Calculated properties

Q: What does PBEsol give for sinoite (disilicon dinitride oxide) (+1% equibiaxial strain in (001))?
A: The computed Eg is 4.8 eV.

Q: What does EAM (force field) give for Co₃Fe₂Pt₃ (space group P4̄m2) (ε_[001] = +2.4%, uniaxial)?
A: The cell volume per atom is 12 Å3/atom.

Task: estimate the r2SCAN result for C₃Mo₂SiZr₂ (space group P6₃mc) (ε_[0001] = -2%, uniaxial).
Answer: avg. transverse strain εT 0.618 %

Task: estimate the PBE result for InN₃ScY (space group I4mm) (-1% equibiaxial strain in (100)) (remark: doubtful).
Answer: ε∞ (isotropic average) 10.52 and long-wavelength index of refraction (isotropic average) 3.243